DFT results

The reaction HfCp(NMe2)3 → C11H22HfN3* + H* (by C-H scission; HfCp(NMe2)3 = (cyclopentadienyl)tris(dimethylamido)hafnium) at a full inhibitor layer of methanethiol (bound by MeSH → CH3S* + ½ H2; 6.3 per nm²) on clean Ru(0001) (simulation cell cross-section 1.57 nm²) was studied in r²SCAN+rVV10 (remark: an unconfirmed saddle; the inhibitors move aside, over an unknown barrier), where its reacting C-H distance at the transition state equals 1.93 Å, its reacting H-Ru distance at the transition state equals 1.77 Å and its reacting C-Ru distance at the transition state equals 2.94 Å.

Within r²SCAN+rVV10, the reaction Ru(EtCp)2 → C14H17Ru* + H* (by C-H scission; Ru(EtCp)2 = bis(ethylcyclopentadienyl)ruthenium) at a full inhibitor layer of trimethoxy(propyl)silane (bound by Si(nPr)(OMe)3 → SiC5H13O2* + CH2O* + ½ H2; 2.0 per nm²) on clean W(110) (simulation cell cross-section 1.48 nm²) (remark: the inhibitors move aside, over an unknown barrier) is found to have a reacting C-H distance at the transition state of 1.47 Å, a reacting H-W distance at the transition state of 1.85 Å and a reacting C-W distance at the transition state of 2.46 Å.

Within r²SCAN+rVV10, the reaction AlMe2(OiPr) → C5H12AlO* + H* (by C-H scission; AlMe2(OiPr) = isopropoxodimethylaluminium) at a full inhibitor layer of butanethiol (bound by BuSH → C4H9S* + ½ H2; 6.1 per nm²), less one molecule per cell, on clean Cu(111) (simulation cell cross-section 1.48 nm²) (remark: an unconfirmed saddle; the inhibitors move aside, over an unknown barrier) is found to have a reacting C-H distance at the transition state of 1.88 Å, a reacting H-Cu distance at the transition state of 1.73 Å and a reacting C-Cu distance at the transition state of 2.14 Å.